DFT results

compound & space group & case & functional & remark & result \\
\hline
CaIrO3-type MnGeO$_{3}$ & - & neutral vacancy on the Mn sublattice (V$_\text{Mn}$), 30-atom cell & LDA+U & not the ground state & net spin magnetisation per cell 23 μ_B; largest atomic spin magnetic moment 4.565 μ_B \\
HfSiS & P4/nmm, #129 & neutral interstitial Si (Si$_\text{i}$), 24-atom cell, from the pure elements & DFT (r2SCAN) & doubtful & energy of formation 5.81 eV \\
(101) TlSe-type InKS$_{2}$ surface & I4/mcm, #140 & 12.6 Å film & PBEsol+D3 & - & ionisation energy 4.56 eV \\
(001) Mo$_{8}$WNb$_{3}$ surface & Immm, #71 & 9.5 Å film & HSEsol & - & D(E) averaged from about 0.2 eV below to about 0.2 eV above E$_{F}$ 0.570 states/eV per atom \\